First-principles data

Calculations on N_O with added H near the a-Al2O3/a-InGaZn4O7 interface (2.2 angstroms inside the InGaZn4O7 (amorphous) from interface 1) with r2SCAN (remark: one site in one model; includes a wider rearrangement of the stack; the passivant doesn't stay bonded at the defect; an unsure charge correction; its depth differs with its charge; not checked against measurements) yield a binding energy (positive if bound) relative to interstitial H 6.9 Å into the amorphous InGaZn4O7 (Fermi level at the VBM of amorphous InGaZn4O7) of -0.52 eV.